DFT results

Task: estimate the r2SCAN+rVV10 result for adsorption structure of Mo(CO)6 on bare, non-hydroxylated α-MoO3(010) (coverage 0.77 per nm², intact).
Answer: shortest nonbonded O···Mo distance between adsorbate O and surface Mo 3.63 Å and largest change in Mo-C bond length on adsorption -0.017 Å